- (0001) hcp La surface, 15.2 Å film: PBE (remark: doubtful: the average over energy may be far from the value at the Fermi level itself, and can even change the other way) DOS near E_F (about ±0.2 eV) 2.521 states/eV per atom